DFT results

compound & symmetry & system & theory & remark & result \\
\hline
monoclinic HfO$_2$ & - & nitrogen dopant on an oxygen site adjacent to a tin dopant on a hafnium site (N$_\text{O}$–Sn$_\text{Hf}$), charge +4, at a 3-fold site of O, C1 symmetry, local vibrational mode: the highest of 2 & DFT-r2SCAN & its lab check passed, but had no case like this & harmonic wavenumber shift Δν for ¹⁵N-for-¹⁴N substitution at the defect's nitrogen atom -21.0 cm⁻¹; ¹⁶O → ¹⁸O isotope shift of the harmonic frequency for an O atom 1.35 Å from the defect N atom -17.3 cm⁻¹ \\
4H-SiC & P63mc & S on C's site next to interstitial H, 4H polytype, charge +1, Cs symmetry, local vibrational mode: the highest of 3, mainly a stretch of Si-H & DFT-r2SCAN & - & H→D isotope shift of the defect's harmonic vibrational frequency -618.7 cm⁻¹; ratio of harmonic wavenumbers before and after replacing the H atom in the defect with deuterium 1.398 \\
alpha-Al$_2$O$_3$ & - & hydrogen interstitial adjacent to interstitial oxygen (H$_\text{i}$–O$_\text{i}$), charge -1, C1 symmetry, local vibrational mode: the 3rd highest of 5, shared by the defect's O and H & DFT-r2SCAN & - & Δω$_{harm}$ (¹⁶O → ¹⁸O at the defect O) -6.8 cm⁻¹; ¹⁶O → ¹⁸O isotope shift of the harmonic frequency for an O atom 0.99 Å from the defect H atom -11.0 cm⁻¹ \\
diamond cubic Si & Fd-3m & Au on Si's site next to C on Si's site, charge +1, Cs but nearly C3v symmetry, local vibrational mode: the 2nd highest of 2 & DFT-r2SCAN & - & harmonic isotopic shift Δν relative to ¹²C on ¹³C labeling of the defect's C atom -18.8 cm⁻¹ \\
InGaZnO4 & P2/m & N on O's site next to N on O's site, Ga and Zn ordered in rows, charge +1, Ci but nearly C2h symmetry, local vibrational mode: the 3rd highest of 3 found about its light atoms & DFT-r2SCAN & its lab check passed, but had no case like this; the defect has a further local mode, which wasn't calculated & harmonic isotopic shift on replacing both ¹⁴N atoms of the defect with ¹⁵N -19.5 cm⁻¹ \\
ordered Hf$_{0.5}$Zr$_{0.5}$O$_2$ & Pc, #7 & tantalum dopant on a hafnium site adjacent to a hydrogen interstitial (Ta$_\text{Hf}$–H$_\text{i}$), polar orthorhombic phase, Hf and Zr in alternate (001) planes, charge -2, C1 symmetry, local vibrational mode: the 2nd highest of 3 & DFT-r2SCAN & - & H→D isotope shift of the defect's harmonic vibrational frequency -371.4 cm⁻¹; ratio of harmonic wavenumbers before and after replacing the H atom in the defect with deuterium 1.381 \\
2H-WSe$_2$ & P6$_3$/mmc, #194 & selenium vacancy adjacent to a hydrogen interstitial (V$_\text{Se}$–H$_\text{i}$), 2H polytype, at the measured lattice, charge +1, C3v symmetry, local vibrational mode: the highest of 2 & DFT-r2SCAN & - & H→D isotope shift of the defect's harmonic vibrational frequency -304.3 cm⁻¹; ratio of harmonic wavenumbers before and after replacing the H atom in the defect with deuterium 1.411 \\
bixbyite In$_2$O$_3$ & - & nitrogen dopant on an oxygen site adjacent to a hydrogen interstitial (N$_\text{O}$–H$_\text{i}$), charge 0, C1 symmetry, local vibrational mode: the 2nd highest of 4, a bend or wag of H across its bond to N & DFT-r2SCAN & - & H→D isotope shift of the defect's harmonic vibrational frequency -288.2 cm⁻¹; ratio of harmonic wavenumbers before and after replacing the H atom in the defect with deuterium 1.398 \\